Computed values

Formula, Space group, Functional, Calculated E_g [eV]
Na2In2S3, "C2/m, #12", HSE06, 2.31